First-principles data

KMoO(PO4)Cl (space group P4/nmm) was studied in r2SCAN+U, where its crystal density equals 3.05 g/cc and its energy relative to competing phases equals -5 meV/atom.